When interstitial Mg in BN in F-43m (neutral) is calculated with PBEsol (partly with r²SCAN force constants) + T-matrix (remark: not checked against measurements; from a small supercell, whose images affect the defect strongly), the lowest frequency of resonant phonon scattering, identified from phase shifts, sharp or broad is 7.0 THz.
When Ti_i in zincblende BP in F-43m (defect charge +1, spin magnetic moment 3 μB) is calculated with HSE06 (partly with r²SCAN force constants) + T-matrix (remark: not checked against measurements; leaves out scattering by the defect's spin or reorientation), the lowest frequency of resonant phonon scattering, identified from phase shifts, sharp or broad is 8.5 THz.
We ran HSE06 (partly with r²SCAN force constants) + T-matrix on Co_Zn in ZnInGaO4 in R3m (ordered model, q = +1, spin moment 4 μB) (remark: not checked against measurements; the defect's scattering is probably a little low; a charged defect's resonance can depend on the cell's size; leaves out scattering by the defect's spin or reorientation; the change in the bonds probably reaches beyond the atoms calculated; the real, disordered material conducts heat much less well) and found that its lowest frequency of resonant phonon scattering, identified from phase shifts, sharp or broad is 2.5 THz.
When H on N's site in beta-Si3N4 in P63/m (2c (on the threefold axis) N site, charge +2) is calculated with HSE06 (partly with r²SCAN force constants) + T-matrix (remark: not checked against measurements; the defect's scattering is probably a little low; a charged defect's resonance can depend on the cell's size; this method makes the pure crystal's conductivity far too high; rough, as a distortion around the defect is nearly unstable), the lowest frequency of resonant phonon scattering, identified from phase shifts, sharp or broad is 3.7 THz.
We ran r²SCAN + T-matrix on the Si vacancy in 4H-SiC in P6_3mc (4H, Si(h) site, q = +2) (remark: not checked against measurements; the defect's scattering is probably a little low; a charged defect's resonance can depend on the cell's size; the change in the bonds probably reaches beyond the atoms calculated; a lower structure may have been missed; this charge state may not be the stable one; sensitive to a small gap between the defect's levels) and found that its lowest frequency of resonant phonon scattering, identified from phase shifts, sharp or broad is 12 THz.
When S_N in AlN (net charge +1 e) is calculated with r²SCAN + T-matrix (remark: not checked against measurements; the defect's scattering is probably a little low; a charged defect's resonance can depend on the cell's size), the lowest frequency of resonant phonon scattering, identified from phase shifts, sharp or broad is 5.3 THz.
When Cd_Ge in Ge (net charge -2 e) is calculated with PBEsol (partly with r²SCAN force constants) + T-matrix (remark: not checked against measurements; the host's gap nearly or wholly closes in this functional; sensitive to a small gap between the defect's levels), the lowest frequency of resonant phonon scattering, identified from phase shifts, sharp or broad is 1.5 THz.
We ran PBEsol (partly with r²SCAN force constants) + T-matrix on O_As in zincblende BAs (q = +1, with off-site relaxation of the oxygen atom) (remark: not checked against measurements; from a small supercell, whose images affect the defect strongly) and found that its lowest frequency of resonant phonon scattering, identified from phase shifts, sharp or broad is 7.6 THz.
When H_O in rutile SnO2 in P4_2/mnm (net charge +1 e) is calculated with PBEsol (partly with r²SCAN force constants) + T-matrix (remark: not checked against measurements; the defect's scattering is probably a little low; a charged defect's resonance can depend on the cell's size; rough, as a distortion around the defect is nearly unstable), the lowest frequency of resonant phonon scattering, identified from phase shifts, sharp or broad is 1.9 THz.
We ran PBEsol (partly with r²SCAN force constants) + T-matrix on W_In in InN (net charge +3 e) (remark: not checked against measurements; the defect's scattering is probably a little low; a charged defect's resonance can depend on the cell's size; from a small supercell, whose images affect the defect strongly; the host's gap nearly or wholly closes in this functional) and found that its lowest frequency of resonant phonon scattering, identified from phase shifts, sharp or broad is 4.8 THz.
When Cu_i in sapphire (Al2O3) (charge state +2, 1 unpaired electron) is calculated with PBEsol (partly with r²SCAN force constants) + T-matrix (remark: not checked against measurements; the defect's scattering is probably a little low; a charged defect's resonance can depend on the cell's size; leaves out scattering by the defect's spin or reorientation; sensitive to a small gap between the defect's levels), the lowest frequency of resonant phonon scattering, identified from phase shifts, sharp or broad is 4.4 THz.